DFT results

CdS0.625Te0.375/Al0.375Ga0.625Sb on GaSb(110) by HSE06+SOC (remark: this method failed a lab check: barrier for electrons) → barrier height for electrons going from CdS$_{0.625}$Te$_{0.375}$ to Al$_{0.375}$Ga$_{0.625}$Sb 0.890 eV